Within ωB97X-D3(BJ), the vapor-phase conversion of ReF<sub>6</sub> and SiH<sub>2</sub>I<sub>2</sub> into ReF<sub>5</sub>I and SiH<sub>2</sub>FI by exchange of ligands is found to have a d(Re-F) for the reacting bond of reactant 1 of 1.82 Å, a Mayer bond order of the reacting Re-F bond in the first reactant of 1.07, a Hirshfeld atomic charge on rhenium in reactant 1 of 0.92 e, a length of the reacting Si–I bond in the second reactant of 2.41 Å, a Mayer bond order (MBO) of the reactive Si–I bond in the second reactant of 1.18 and a Hirshfeld partial charge on the Si atom of the second reactant of 0.24 e.